Simulation summary

optB86b-vdW gives the (11-20) surface of CoCuAl3 (P3m1) (8.1 Å film) a calculated energy band gap of 0.00 eV.
rev-vdW-DF2 predicts that TaZr4C5(110) (No. 139) (9.2 Å film) (remark: doubtful: it includes the strain energy of another functional's geometry) has a surface energy of 1.85 J m⁻².